With DFT-r2SCAN, we obtain for NaCuF₄ (space group #140) a net magnetization of 0.0 μ_B/atom.

With r²SCAN+rVV10, we obtain for CsBaScBr₆ (space group #4) a formation energy from the elements of -2.2 eV atom⁻¹.